| crystal | case | method | harmonic wavenumber of the guest with the sheet held still (highest mode) [cm-1] | harmonic wavenumber of the guest with the sheet held still (2nd highest mode) [cm-1] | real wavenumber along the path with the sheet held still [cm-1] |
|---|---|---|---|---|---|
| one Ar atom on free-standing monolayer 1H-MoS2 with one Mo vacancy | at the transition state for permeation | r2SCAN+rVV10 | 223 | 219 | 166 |